Calculated properties

formula  space group  theory  magnetic moment [μ_B/atom]
HfTi2Te4 (hafnium titanium telluride)  C2/m, no. 12  r2SCAN+rVV10  0.25
Sc-Ti-Cu compound Sc3TiCu2  P4mm, no. 99  r2SCAN  0.35
Ni7GaB2 (nickel gallium boride)  I4/mmm, no. 139  r2SCAN  0.04
Cu3Cr3Te8  R-3m  r2SCAN  0.00
Sr12Zn2Co6O25 (strontium zinc cobalt oxide)  C2/m, no. 12  r2SCAN+U  0.00
KNi3AlSi3O10(OH)2  P1, no. 1  r2SCAN+U  0.27
Y2CoIrB2N2  P-4m2, no. 115  r2SCAN  0.03
Hf-Bi compound Hf5Bi4  I4/m, no. 87  r2SCAN+rVV10  0.21